Simulation summary

DFT-PBEsol run on amorphous SiO2 surface model (OH coverage = 4.1 nm⁻²), band of the rock of CH3 bonded to N (mixed with the umbrella of CH3 bonded to Si; the highest in wavenumber of 4 such; one mode per cell) at the reacting site before the step O-H* + O-SiMe2(NMe2)* → (O)2SiMe2* + HNMe2 (earlier: SiMe2(NMe2)2 binds at O-H and loses NMe2 as HNMe2), simulation cell of 1.5 nm² (remark: not checked against measurements; one small patch, and a learned potential made the glass; rough, from few k-points) finished: infrared intensity per cell, sum of the two in-plane polarizations = 23 km/mol